Simulation summary

Calculations on zinc-blende BeTe (110) on top of cubic SiGe (110) with r2SCAN+rVV10 yield a work per unit area to separate the interface into two free surfaces of 1.80 J/m², a shortest interatomic distance across the interface of 2.23 Å and an interface dipole Δ of -0.591 eV.